Q: What does HSE06 hybrid DFT give for BaB4O6F2 (Cc, monoclinic)?
A: The calculated Eg (direct) is 7.06 eV and the calculated fundamental gap including spin–orbit effects is 6.97 eV.

Task: estimate the HSE06 hybrid DFT result for CaBaPCl (R3m, rhombohedral).
Answer: calculated Eg (direct) 2.16 eV and calculated fundamental gap including spin–orbit effects 1.98 eV

Q: What does HSE06 hybrid DFT give for ordered In0.5Al0.5Te (I4/mcm, tetragonal)?
A: The calculated Eg (direct) is 0.26 eV, the calculated fundamental gap including spin–orbit effects is 0.18 eV and the calculated smallest same-k valence-to-conduction gap with SOC is 0.26 eV.

Task: estimate the r2SCAN+U result for WTl2Cl2F4 (C2/m, monoclinic).
Answer: calculated Eg (direct) 2.70 eV and calculated fundamental gap including spin–orbit effects 2.58 eV

Q: What does HSE06 hybrid DFT give for CuPbAg2F8 (P-1, triclinic)?
A: The calculated Eg (direct) is 1.96 eV and the calculated fundamental gap including spin–orbit effects is 1.90 eV.

Q: What does HSE06 hybrid DFT give for ZnAgRbTe2 (Cmme, orthorhombic)?
A: The calculated Eg (direct) is 2.62 eV, the calculated fundamental gap including spin–orbit effects is 2.25 eV and the calculated smallest same-k valence-to-conduction gap with SOC is 2.60 eV.

Q: What does HSE06 hybrid DFT give for C16H16N4O (P-1, triclinic)?
A: The calculated Eg (direct) is 3.17 eV and the calculated fundamental gap including spin–orbit effects is 3.06 eV.

Q: What does HSE06 hybrid DFT give for Bi2CoTiO6 (Pm)?
A: The calculated Eg (direct) is 2.51 eV and the calculated fundamental gap including spin–orbit effects is 2.11 eV.

Task: estimate the HSE06 hybrid DFT result for C4H17N2O12P3Zn2 (Pc, monoclinic).
Answer: calculated Eg (direct) 6.72 eV and calculated fundamental gap including spin–orbit effects 6.66 eV

Task: estimate the HSE06 hybrid DFT result for Li2Ti2NiPdGa2 (P-4m2).
Answer: calculated Eg (direct) 1.27 eV and calculated fundamental gap including spin–orbit effects 0.81 eV

Task: estimate the HSE06 hybrid DFT result for PuUSr2O6 (P2_1/c, monoclinic).
Answer: calculated Eg (direct) 2.47 eV

Task: estimate the HSE06 hybrid DFT result for InTlCl2 (Amm2, orthorhombic).
Answer: calculated Eg (direct) 2.17 eV, calculated fundamental gap including spin–orbit effects 1.78 eV and calculated smallest same-k valence-to-conduction gap with SOC 1.93 eV